Simulation summary

Within r2SCAN, Cd$_2$HgZnSTe$_3$ in Amm2, No. 38 is found to have a highest zone-centre vibration of the computed cell of 238.5 cm⁻¹ and an energy of mixing from Cd3ZnSTe3 and Hg3ZnSTe3 in the Amm2 structure of -6.816 meV/atom.